Simulation summary

Q: What does r2SCAN meta-GGA give for a Pd dopant on a Ti site in TiS₂ (I4₁/amd, tetragonal) (sublattice concentration 1/8)?
A: The substitution energy E_sub is 4.17 eV.

Q: What does HSE06 hybrid DFT give for a Zn dopant on an Al site in δ-LiAlO₂ (sublattice concentration 1/10)?
A: The substitution energy E_sub is 6.82 eV.

Task: estimate the PET-MAD-S 1.6 (machine-learned potential) result for a La dopant on an Y site in Mg₃Y₃CuZnAl (P6̄, hexagonal) (sublattice concentration 1/9).
Answer: substitution energy E_sub 0.05 eV

Task: estimate the BLYP result for Sr substituting for Ag in α′-Ag3In (Pm-3m) (1 in 24) (remark: doubtful: it includes the strain energy of another functional's geometry).
Answer: substitution energy E_sub -0.97 eV